DFT results

According to r2SCAN ΔSCF on HSE06 geometries, an added N atom (bonded to 3 Si at 1.83 to 1.87 Å; 0.8 Å into the Si from the interface) at a Si dangling bond (backed by three Si, a centre of the Pb family) with N in place of the Si (charge 0; 0.8 Å into the Si from the interface) in a stack of Si(001)–Si4O5N2 interface (remark: atoms' shifts narrowly missed their lab check; one small model of the interface; includes this model's interface dipole) has a core-level shift (CLS) of N 1s from its mean binding energy inside the pristine (defect-free) amorphous Si4O5N2 of -0.28 eV.
According to PBEsol ΔSCF on r2SCAN geometries, N_O–Ti_Zr in monoclinic ZrO2 (charge -1, on the O site with 4 Zr at 2.15 to 2.27 Å, atom: N with 1 Ti at 1.94 Å and 3 Zr at 2.17 to 2.29 Å, part of the defect) (remark: such values missed their lab check) has a N 1s binding energy minus that of nitrogen substituting for oxygen in charge state -1 of 0.15 eV.